Computed values

According to r²SCAN+U, strontium indium plutonium chloride (SrInPuCl₆) in #163 has a width of the fully spin-polarized energy window below the VBM of 0.31 eV and an energy of the other spin channel's band edge above the conduction band minimum of 1.64 eV.

At the r²SCAN level, La₄MgPd₁₅ intermetallic in #123 shows a mean Bader charge on lanthanum atoms of 1.47 e, a mean Bader charge on magnesium atoms of 1.61 e and a mean Bader charge on palladium atoms of -0.50 e.

At the r²SCAN level, Sr₂NiSbN in #123 shows an orbital-resolved DOS at E_F for Sr 4d (eV⁻¹ per Sr atom) of 0.10, an orbital-resolved DOS at E_F for Ni 3d (eV⁻¹ per Ni atom) of 0.64, an orbital-resolved DOS at E_F for Sb 5s (eV⁻¹ per Sb atom) of 0.012, an orbital-resolved DOS at E_F for Sb 5p (eV⁻¹ per Sb atom) of 0.30 and an orbital-resolved DOS at E_F for N 2p (eV⁻¹ per N atom) of 0.39.

At the r²SCAN+rVV10 shifted to the HSE06 gap level, VSe₂Br₂ in #2 shows a n at 589 nm along the indicatrix axis 9° from the crystallographic c axis of 2.74, a refractive index n for 589 nm light polarised nearly perpendicular to (010) of 2.92 and a n (λ = 589 nm, E at 13° to a) of 3.15.

At the r²SCAN level, nickel silver arsenide (NiAgAs₂) in #164 shows a second-order elastic constant C11 of 139 GPa, a second-order elastic constant C12 of 117 GPa, a second-order elastic constant C13 of 68.8 GPa, a second-order elastic constant C33 of 145 GPa, a second-order elastic constant C44 of 24.0 GPa and a second-order elastic constant C14 of 4.9 GPa.

At the r²SCAN+rVV10 level, Cu2GaTe2Se in Cc shows a density of states at the Fermi energy of 0.42 per eV per atom.

At the HSE06 level, Ni2InGeO6 in P1 shows a magnitude of the largest Ni magnetic moment within atomic spheres of 1.67 μ_B.

According to r²SCAN+rVV10, cesium nickel telluride (Cs₂Ni₃Te₄) in #69 has a zz component of the Cs electric-field-gradient tensor in its principal axis system of 5.52 ×10²¹ V/m², a Cs-site field-gradient asymmetry parameter of 0.90, a size of the Cs NMR quadrupolar coupling C_Q of 0.458 MHz, a maximum cesium nuclear quadrupole resonance (NQR) frequency of 0.089 MHz, a zz component of the Te electric-field-gradient tensor in its principal axis system of -3.04 ×10²¹ V/m² and a Te-site field-gradient asymmetry parameter of 0.42.

According to r²SCAN+rVV10 shifted to the HSE06 gap, RbKEu₂Bi₂ intermetallic in #99 has a calculated absorption threshold measured from the band-gap energy of 0.10 eV, a threshold energy for direct absorption of 10 per micrometer of 1.57 eV, an α_dir(589 nm) of 6.7 per μm and an ideal solar cell efficiency for a 0.5 μm thick absorber with direct absorption only of 29.8 %.

According to r²SCAN, La2GaSi in Amm2 has an orbital-resolved DOS at E_F for La 5d (eV⁻¹ per La atom) of 0.69, an orbital-resolved DOS at E_F for La 4f (eV⁻¹ per La atom) of 0.054, an orbital-resolved DOS at E_F for Ga 4s (eV⁻¹ per Ga atom) of 0.013, an orbital-resolved DOS at E_F for Ga 4p (eV⁻¹ per Ga atom) of 0.26 and an orbital-resolved DOS at E_F for Si 3p (eV⁻¹ per Si atom) of 0.10.

At the r²SCAN level, Sc₃TiCu₂ intermetallic in #99 shows an unscreened Drude ħω_p of 3.16 eV, a smallest principal value of unscreened ħω_p of 1.65 eV, a lowest-energy plasmon of 13.31 eV, a plasmonic FOM (−Re ε/Im ε) at 633 nm of 0.32, an absorptance averaged over the solar spectrum in the opaque limit of 44 % and a visible light transmittance of a 10 nm film of 36 %.

At the r²SCAN+rVV10 level, rubidium silver bromide (Rb₂AgBr₃) in #62 shows a mean Bader charge on rubidium atoms of 0.84 e, a mean Bader charge on silver atoms of 0.43 e and a mean Bader charge on bromine atoms of -0.70 e.